Compound, System, Method, Remark, Result
bare Si(111)-(2×2) with adatoms and rest atoms, "etch step SF6(g) → 2 F (each on 1 Si) + SF4 (near the surface, with no covalent bond to it), with the surface's Si-Si parted (SF6 breaking its S-F bond), 1.54 nm^2 surface supercell", rev-vdW-DF2//r2SCAN+rVV10, not checked against measurements, initial-state adsorption energy E_ads (negative values indicate binding) -0.24 eV; ΔE_rxn (separated reactants → product) -4.48 eV
α-cristobalite SiO2(101) with a single-silanol density of 4.9 nm⁻², "reaction Al-O-H* + Sn(NMe2)4 → Al-O-Sn(NMe2)3* + HNMe2 (next cycle's ligand exchange; following O-H* + AlMe3 → O-AlMe2* + CH4 and then O-AlMe2* + H2O → O-AlMe(OH)* + CH4 and then O-AlMe(OH)* + H2O → O-Al(OH)2* + CH4; the grafted Al is bonded to one O and one OH of the surface), slab area 1.63 nm² per cell", r2SCAN+rVV10, not checked against measurements; includes a rearrangement of the surface; the starting surface has a lower form, initial-state adsorption energy ΔE_ads (negative if energetically favourable) -1.63 eV